When W growth on W(110) by thermal ALD, half-cycle A: WF6, half-cycle B: B2H6 (doses: 10 Pa for 2 s then 100 Pa for 10 s, with 5 s purges) is calculated with a mean-field microkinetic model on r2SCAN+rVV10//rev-vdW-DF2 (worse than guessing on published processes) (remark: this model missed its lab check; self-limited growth, with solid WB favoured), the net per-cycle W growth at 200 °C is 4.1 atoms/nm².